Simulation summary

## Rh2Cu in No. 164
r2SCAN meta-GGA results
ρab (phonon-limited, 300 K): 6.812 μΩ cm
e-ph resistivity at room temperature (I ∥ c): 7.123 μΩ cm
electron-phonon mass enhancement parameter λ: 0.273
electronic mean free path at room temperature: 9.110 nm